Calculated properties

1. CsCu₂LaSe₃ (P3m1): the learned potential PET-MAD, at its own relaxed structure and not DFT's volume from machine-learning force field relaxation without DFT refinement 26.66 Å³ per atom, E_form (relaxed and evaluated with an ML potential) -1.179 eV/atom, energy above hull after MLIP-only relaxation 110 meV per atom
2. BEu₂N₃Sr (P4/mmm): DFT-r2SCAN highest magnetic moment on any atom 6.56 μ_B, magnetisation μ0M 1.40 T, magnitude of the spin polarisation of the Fermi-level density of states 100 %, energy gain of the FM state over the most stable alternative spin configuration 1 meV per magnetic atom